Simulation summary

Within DFT-HSE06, the complex formed by substitutional Au and vanadium at an interstitial site in Si (net spin 2 μB at charge +2 and 1 μB at charge +1) (remark: may be a broken-symmetry spin state; such values missed their lab check) is found to have a relaxation energy (charge +2, from the geometry of charge +1) of 0.09 eV, a Huang Rhys factor (charge +2, from the geometry of charge +1) of 4.3, an effective phonon energy (charge +2, along the +2/+1 configuration coordinate) of 21 meV, a relaxation energy (charge +1, from the geometry of charge +2) of 0.09 eV, a Huang Rhys factor (charge +1, from the geometry of charge +2) of 4.3 and an effective phonon energy (charge +1, along the +2/+1 configuration coordinate) of 22 meV.
The F-vacancy pair (F(O)–Vac(Ga)) in β-Ga₂O₃ (on the Ga site with 4 O neighbours at a mean 1.84 Å and the O site with 3 Ga neighbours at a mean 1.91 Å, net spin 3 μB at charge +1 and 2 μB at charge 0, in a metastable form at charge 0) was studied in DD-r2SCAN (remark: the spin is unsure; such values missed their lab check), where its relaxation energy (charge +1, from the geometry of charge 0) equals 1.37 eV, its Huang Rhys factor (charge +1, from the geometry of charge 0) equals 33, its effective phonon energy (charge +1, along the +1/0 configuration coordinate) equals 37 meV, its relaxation energy (charge 0, from the geometry of charge +1) equals 1.46 eV, its Huang Rhys factor (charge 0, from the geometry of charge +1) equals 32 and its effective phonon energy (charge 0, along the +1/0 configuration coordinate) equals 41 meV.